Simulation summary

[hybrid DFT (HSE06)] RhPtAl2 (space group Fm-3m) (remark: doubtful: it includes the strain energy of another functional's geometry): E − E(I4/mmm) = 51.66 meV atom⁻¹
[HSE12] Ir3Ru (space group No. 47) (remark: doubtful: it includes the strain energy of another functional's geometry): E − E(I4/mmm) = 1.09 meV atom⁻¹
[BEEF-vdW] In (indium) (space group No. 63) (remark: doubtful: it includes the strain energy of another functional's geometry): E − E(I4/mmm) = -0.36 meV atom⁻¹
[hybrid DFT (HSE06)] TaPt2 (space group Immm) (remark: doubtful: it includes the strain energy of another functional's geometry): E − E(I4/mmm) = 40.61 meV atom⁻¹
[hybrid DFT (HSE06)] InCuPt2 (space group No. 47) (remark: doubtful: it includes the strain energy of another functional's geometry): E − E(I4/mmm) = 55.63 meV atom⁻¹